Calculated properties

Task: estimate the DFT (r2SCAN) result for the lithium plutonium nitride Li2PuN2 [P-3m1].
Answer: states at Fermi level with spin-orbit coupling 0.15 per eV per atom

Task: estimate the DFT (r2SCAN) result for MgZn5Ga8 [I-4].
Answer: mean Bader basin volume (Mg) 7.2 Å³, mean Bader basin volume (Zn) 15.9 Å³ and mean Bader basin volume (Ga) 19.8 Å³

Task: estimate the DFT (r2SCAN) result for intermetallic Mg4RhAu [C2/m].
Answer: interband ε2 (0.5 eV) 57, interband ε2 (0.75 eV) 44, interband ε2 (1 eV) 35, interband ε2 (1.25 eV) 23, interband ε2 (1.5 eV) 15 and interband ε2 (2 eV) 14

Q: What does DFT (r2SCAN) give for intermetallic ScZr4Cu [P4/mmm]?
A: The mean Bader charge (Sc) is 0.98 e, the mean Bader charge (Zr) is 0.15 e and the mean Bader charge (Cu) is -1.29 e.